First-principles data

r²SCAN+rVV10 run on OH-terminated monoclinic HfO₂(-111) (2.3 terminal and 2.3 bridging OH nm⁻²), reaction BuSH → SBu* + H* (by S-H scission; BuSH = butanethiol), slab cell with a surface area of 1.31 nm² finished: dTS(H–O) of the bond formed in the reaction = 1.28 Å, dTS(S–Hf) of the bond formed in the reaction = 2.75 Å, dTS(S–H) of the bond cleaved in the reaction = 1.58 Å, lower bound on the imaginary frequency along the reaction coordinate at the transition state = 470 cm⁻¹